First-principles data

## aqueous-phase Si–C scission by HF2⁻ in the Si(OH)3-CH2SiH3 cluster model of SiC or SiCO, 3 further explicit waters, etchant at 1 mol/L, an alternative to the lowest path found, dissociative path
PBE0-D3(BJ)/SMD//B3LYP-D4 results
remark: this method missed its lab check
Gibbs energy barrier at 25 °C (largest rise from the reactants or any minimum reached first): 167.2 kJ/mol